LAK ΔSCF on r2SCAN geometries gives a hydroxyl's O at interstitial H (charge +1) in amorphous phase of InGaZnO4 (3 K/ps quench) (remark: a learned potential made the glass; without the cell's charged background, about 0.2 eV higher per unit of positive charge; some sites include a lasting rearrangement of the glass) an O 1s core-level shift (CLS) from the mean O 1s binding energy of the defect-free film, averaged over the 3 sites with 1 In and 1 Zn nearest neighbours of 1.12 eV and an O 1s core-level shift (CLS) from the mean O 1s binding energy of the defect-free film, averaged over the 4 sites with 1 In and 2 Zn nearest neighbours of 1.41 eV.
scalar-relativistic Hartree-Fock gives a pair of neutral C and Sc atoms in vacuum (lowest-lying state found, measured from the free-atom dissociation limit) (remark: not checked against measurements) a pair potential V(r) at r = 0.8 Å of 64.46 eV, a pair potential V(r) at r = 0.9 Å of 37.26 eV, a pair potential V(r) at r = 1 Å of 22.37 eV, a pair potential V(r) at r = 1.1 Å of 13.59 eV, a pair potential V(r) at r = 1.2 Å of 8.398 eV and a pair potential V(r) at r = 1.3 Å of 5.249 eV.
HISS predicts that the S_Si defect in diamond cubic Si (No. 227) (N↑ − N↓ equivalent to 1 μB at q = +1 and 0 μB at q = 0) (remark: such barriers missed their lab check, and real ones can be far lower) has a Marcus barrier height for electron trapping at the defect with charge +1 of 0.54 eV.
r2SCAN ΔSCF on r2SCAN+rVV10 geometries predicts that a surface Zr atom (bonded to 6 O, and to Cl of the adsorbate; 1.6 Å below the adsorbate-free surface's top heavy atom; one of 2 alike) beside the adsorbed product of the step O-H* + SiCl4 → O-SiCl3* + HCl on hydroxylated monoclinic ZrO2(-111), with 4.5 bridging OH per nm² (coverage 0.75 per nm²) (remark: its lab check passed, but had no case like this; the product may have lower forms; less sure for a transition metal in a compound) has a binding energy offset of the zirconium 3d5/2 photoemission peak from the substrate's own peak of -0.01 eV, an initial-state contribution to the Zr 3d5/2 core-level shift relative to the substrate peak of -0.07 eV and a core-hole screening contribution to the Zr 3d5/2 BE shift relative to the substrate signal of 0.06 eV.
PBE0-D3(BJ)//ωB97X-D3(BJ) predicts that the gas-phase ligand exchange Nb(CH3)3Cl2 + AlH3 → NbH(CH3)2Cl2 + AlH2(CH3) (remark: not checked against measurements) has a heat of reaction ΔH at 298 K of -13.6 kJ mol⁻¹.
RPBE ΔSCF on r2SCAN+rVV10 geometries predicts that an F atom (bonded to Ti, and to Al of the surface; one of 2 alike) of intact adsorbed TiF4 on bare RuAl (110) substrate (surface concentration Γ = 1.00 nm⁻²) (remark: not checked against measurements) has a chemical shift of the fluorine 1s binding energy relative to fluorine bonded to titanium in TiF4 vapour, corrected by adding the work function of the adsorbate-free surface of -3.51 eV.
scalar-relativistic r2SCAN gives the Sc–Sc pair (neutral atoms, isolated) (lowest electronic state found, unrestricted calculation) a number of unpaired electrons (nα − nβ) at r = 1.2 Å of 4, a number of unpaired electrons (nα − nβ) at r = 1.3 Å of 4, a number of unpaired electrons (nα − nβ) at r = 1.4 Å of 4, a number of unpaired electrons (nα − nβ) at r = 1.5 Å of 4, a number of unpaired electrons (nα − nβ) at r = 1.6 Å of 4 and a number of unpaired electrons (nα − nβ) at r = 1.8 Å of 0.00.
r2SCAN+rVV10 predicts that the band of the umbrella of CH3 bonded to N (4 modes per cell) at the reacting site after the step Hf(NEtMe)4 → Hf(NEtMe)3* + NEtMe* on bare α-quartz SiO2(0001), closed by siloxane bridges (1.4 nm² cell) (remark: not checked against measurements; the product may have lower forms) has an IIR per cell (E ⊥ surface) of 1.9 km/mol.